Computed values

WAl12 (Im-3)
functional: WC
average DOS within approximately ±0.4 eV of the Fermi level: 0.334 states/eV per atom

MnAu9Ag2 (P4/mmm), neutral Au-on-Ag antisite, 24-atom cell
functional: DFT (r2SCAN)
remark: not the ground state
average DOS within approximately ±0.4 eV of the Fermi level: 0.309 states/eV per atom
spin polarization ratio near the Fermi energy: -11.25 %
total magnetic moment per cell: 9.28 μB
largest atomic spin magnetic moment: 4.471 μB

Ba₄PdZn₃ (Pmm2), neutral V_Zn defect (site 2 of 3), 32-atom cell
functional: HISS
average DOS within approximately ±0.4 eV of the Fermi level: 0.713 states/eV per atom

ScCoCuIn (F4̄3m), neutral Cu_Sc defect, 32-atom cell
functional: DFT (PBEsol)
remark: doubtful
average DOS within approximately ±0.4 eV of the Fermi level: 0.708 states/eV per atom
spin polarization ratio near the Fermi energy: -4.91 %
total magnetic moment per cell: 0.796 μB
largest atomic spin magnetic moment: 0.748 μB

Nb₂VS₆ (P3̄1m)
functional: LDA+SOC
average DOS within approximately ±0.4 eV of the Fermi level: 0.605 states/eV per atom
largest atomic spin magnetic moment: 0.825 μB
magnitude of the largest atomic orbital magnetic moment: 0.015 μB

CaMg₅Sc₄ (P4/mmm)
functional: r²SCAN+D3(BJ)-ATM
average DOS within approximately ±0.4 eV of the Fermi level: 0.947 states/eV per atom

HfPdIn2 (P4/mmm), neutral Hf interstitial, 32-atom cell
functional: DFT (r2SCAN)
average DOS within approximately ±0.4 eV of the Fermi level: 0.430 states/eV per atom

MgSc₃S (Pm3̄m)
functional: DFT (r2SCAN)
average DOS within approximately ±0.4 eV of the Fermi level: 0.759 states/eV per atom

WMoCuAl9 (P312)
functional: r²SCAN+SOC
average DOS within approximately ±0.4 eV of the Fermi level: 0.448 states/eV per atom

La₂IrRh₃Ga₄ (C222), Sr_La defect, 1 in 6
functional: DFT (PBEsol)
average DOS within approximately ±0.4 eV of the Fermi level: 0.487 states/eV per atom

Sr₂Zn₄SnSi₃ (P4̄m2)
functional: DFT (PBEsol)
average DOS within approximately ±0.4 eV of the Fermi level: 0.174 states/eV per atom

La2RhSe (R-3m), Cl substituting for Se, 1 in 7
functional: N12
average DOS within approximately ±0.4 eV of the Fermi level: 0.594 states/eV per atom

HfZrCN (P4mm)
functional: optB88-vdW
average DOS within approximately ±0.4 eV of the Fermi level: 0.240 states/eV per atom

La2Ta4SiGe3C2 (I4mm)
functional: DFT (r2SCAN)
average DOS within approximately ±0.4 eV of the Fermi level: 0.510 states/eV per atom
mixing enthalpy with respect to P4/mmm LaTa₂Si₂C and P4/mmm LaTa₂Ge₂C: -1.321 meV/atom

BaSrRu2O6 (I-42m)
functional: r²SCAN+D3(BJ)
average DOS within approximately ±0.4 eV of the Fermi level: 0.296 states/eV per atom
spin polarization ratio near the Fermi energy: -67.75 %
largest atomic spin magnetic moment: 1.257 μB

Sc₂FeC₂ (C2/m), Mn_Fe defect, 1 in 6
functional: DFT (PBEsol)
average DOS within approximately ±0.4 eV of the Fermi level: 0.599 states/eV per atom
spin polarization ratio near the Fermi energy: 7.56 %
total magnetic moment per cell: 2.493 μB
largest atomic spin magnetic moment: 0.578 μB

ZrPd₆Zn (P4/mmm), neutral Oᵢ defect, 32-atom cell
functional: r²SCAN+rVV10
average DOS within approximately ±0.4 eV of the Fermi level: 0.515 states/eV per atom

Y₃Cu₂Au (P4/mmm)
functional: DFT (r2SCAN)
average DOS within approximately ±0.4 eV of the Fermi level: 0.611 states/eV per atom
Hill-averaged Young's modulus: 88.31 GPa
single-crystal elastic constant C11: 119.6 GPa
single-crystal elastic constant C12: 59.75 GPa
single-crystal elastic constant C13: 59.71 GPa
single-crystal elastic constant C33: 126.2 GPa

SrZn₃Ga₂ (P6/mmm), neutral V_Ga defect, 36-atom cell
functional: DFT (PBEsol)
average DOS within approximately ±0.4 eV of the Fermi level: 0.334 states/eV per atom

GeSiC₃ (Cm)
functional: DFT (r2SCAN)
average DOS within approximately ±0.4 eV of the Fermi level: 0.126 states/eV per atom

Nb2WMo4 (R3m), Ta substituting for Nb (site 1 of 2), 1 in 8
functional: BLYP
average DOS within approximately ±0.4 eV of the Fermi level: 0.541 states/eV per atom

Pt₄Pd₄Bi (I4/mmm)
functional: DFT (LDA)
average DOS within approximately ±0.4 eV of the Fermi level: 1.042 states/eV per atom

MgPd₄Ag₄ (I4/mmm)
functional: BEEF-vdW
average DOS within approximately ±0.4 eV of the Fermi level: 0.394 states/eV per atom

B20 PdAl, vanadium replacing Pd, 6.25% V
functional: HSE12s
average DOS within approximately ±0.4 eV of the Fermi level: 0.197 states/eV per atom
spin polarization ratio near the Fermi energy: 5.72 %
total magnetic moment per cell: 3.016 μB
largest atomic spin magnetic moment: 2.562 μB

ZrNi₂Te₃ (P2₁/m)
functional: rev-vdW-DF2
average DOS within approximately ±0.4 eV of the Fermi level: 0.812 states/eV per atom

PdW31 (Fm-3m)
functional: r²SCAN+SOC
average DOS within approximately ±0.4 eV of the Fermi level: 0.446 states/eV per atom

HfZr₃Mo₂Ge₄ (Amm2)
functional: optB86b-vdW
average DOS within approximately ±0.4 eV of the Fermi level: 0.383 states/eV per atom

Ag₅ZnIn (P4/mmm), Sn_In defect, 1 in 4
functional: r²SCAN+rVV10
average DOS within approximately ±0.4 eV of the Fermi level: 0.326 states/eV per atom

HfNb₂Se₆, two-dimensional crystal
functional: DFT (PBEsol)
average DOS within approximately ±0.4 eV of the Fermi level: 0.494 states/eV per atom

Ti2Rh9Cu (P4/mmm), neutral Rh vacancy (site 1 of 4), 48-atom cell
functional: DFT (r2SCAN)
average DOS within approximately ±0.4 eV of the Fermi level: 0.905 states/eV per atom

NbW₃Se₅Te₃ (P1), Br_Se defect (site 5 of 5), 1 in 10
functional: hybrid DFT (HSE06)
average DOS within approximately ±0.4 eV of the Fermi level: 0.255 states/eV per atom

Zr4RhGa (I422), neutral Rh vacancy, 24-atom cell
functional: DFT (r2SCAN)
average DOS within approximately ±0.4 eV of the Fermi level: 0.969 states/eV per atom